First-principles data

Compound  Symmetry  Case  Theory  Remark  Result  measured
NbPtNi  Imm2  -  r²SCAN  -  density of states within about 0.2 eV of the Fermi level 0.664 states/eV per atom; mean Fermi velocity 4.720 10⁵ m/s  -
trigonal zirconium diselenide  P-3m1  -  vdW-DF2  -  lowest optical phonon at the zone centre (negative if imaginary) 63.04 cm⁻¹  -
orthorhombic GeTiO3  Amm2  -  mBJ  -  electron effective mass 1.61 m_e  -
perovskite yttrium chromite  -  (100)-plane biaxial strain: +1%  revTPSS  not the ground state  hole mass (harmonic mean over directions) 2.379 m_e; largest spin moment on one atom 2.769 μB  unstrained YCrO3 (orthorhombic perovskite, Pnma): ordered moment = 3 μB (for Cr, neutron diffraction)
cubic LiLu4AlTe8  F-43m  -  MACE-MPA-0 (machine-learned potential)  without LO-TO splitting  highest zone-center phonon 297 cm-1  -
rhombohedral BiRuO3  R3c  -  PET-OMat-S (machine-learned potential)  -  shear modulus (Hill average) 54.12 GPa; Young's modulus (Hill average) 144.3 GPa; elastic constant C11 267.3 GPa; elastic constant C12 173.0 GPa; elastic constant C13 102.9 GPa; elastic constant C33 137.9 GPa  -
trigonal hafnium silicate  P321  -  GGA-PBEsol  -  hole mass (harmonic mean over directions) 1.523 m_e  -
KLaTi2O6  Amm2  at 2 GPa  MACE-MPA-0 (machine-learned potential)  -  volume 12 Å³/atom  -
orthorhombic Hf2WVO8  Cmmm  -  r2SCAN+rVV10  -  density of states within about 0.4 eV of the Fermi level 0.299 states/eV per atom; spin polarisation near the Fermi level 73.37 %; largest spin moment on one atom 1.897 μB  -
trigonal CdPb2Te3  P-3m1  -  SevenNet-l3i5 (machine-learned potential)  -  shear modulus (Hill average) 15.02 GPa; Young's modulus (Hill average) 40.13 GPa; elastic constant C11 59.16 GPa; elastic constant C12 32.06 GPa; elastic constant C13 31.14 GPa; elastic constant C33 58.56 GPa  -
VSnSe4  P2/m  +3.6% uniaxial strain along [001], other dimensions held  LDA  -  density of states within about 0.2 eV of the Fermi level 0.600 states/eV per atom; spin polarisation near the Fermi level 15.82 %; largest spin moment on one atom 0.598 μB  -
fluorite-type strontium fluoride  -  -  GW (G₀W₀@PBE)  -  calculated band gap 10.2 eV  -